Calculated properties

* rhombohedral Mg₂Zn₃O₅ [R3m]: DFT (PBE) formation energy -1.89 eV/atom
* Al5P3As2 [R3m]: PET-OMAD-S (machine-learned potential) formation energy -0.51 eV/atom